Compound; Case; Theory; Remark; Result
Si(111), with one H on each top Si atom; "surface Si atom (bonded to 3 Si, and to O of the adsorbate; 0.6 Å below the adsorbate-free surface's top heavy atom) beside reacted N2O (split into N2 (with no bond to the surface) and O (on Si)), coverage 0.87 per nm²"; r²SCAN ΔSCF on r²SCAN+rVV10 geometries; other products may be lower; "Si 2p3/2 core ionization energy (relative to the vacuum level of the surface with no adsorbate, calibrated using one experimental peak) 104.73 eV; Si 2p3/2 binding energy shift relative to the substrate peak 0.74 eV; initial-state contribution to the substrate-referenced silicon 2p3/2 binding-energy shift 0.39 eV; final-state term of ΔE_B(Si 2p3/2) relative to the substrate peak 0.35 eV"
α-cristobalite SiO2(101) with 4.9 single silanols per nm²; "Si atom (in C4H12N2Si; bonded to H and 2 N, and to O of the surface) of the adsorbed product of the step O-SiH(NMe2)2* + H → O-SiH(NMe2)(NMeCH2)* + H2 (earlier: SiH(NMe2)3 binds at O-H and loses NMe2 as HNMe2), coverage 0.61 per nm²"; HSE06 ΔSCF on r²SCAN+rVV10 geometries; "its lab check passed, but had no case like this; the product may have lower forms"; "Si 2p3/2 core ionization energy (relative to the vacuum level of the surface with no adsorbate, calibrated using one experimental peak) 107.23 eV; Si 2p3/2 binding energy shift relative to the substrate peak -1.46 eV"